Simulation summary

wurtzite GaN (P63mc), vacancy of Ga next to interstitial H, in its lowest form at each charge
functional: HSE
remark: the spin is unsure; not checked against measurements
lowest principal value of the elastic dipole (positive if it expands the crystal) (charge 0): 3.6 eV
middle principal value of the elastic dipole (positive if it expands the crystal) (charge 0): 3.8 eV
highest principal value of the elastic dipole (positive if it expands the crystal) (charge 0): 4.5 eV